Calculated properties

PBEsol on r2SCAN geometries run on niobium diboride [P6/mmm], Ti diffusion by exchange with a vacancy, replacing niobium, with a niobium-site vacancy as its partner (remark: not checked against measurements; activation energies built on it missed their lab check) finished: in-plane migration barrier, (001) plane = 6.37 eV, Em (3D), upper bound = 8.78 eV, peak energy of the highest impurity–vacancy exchange step, measured from the most strongly bound impurity–vacancy pair = 5.34 eV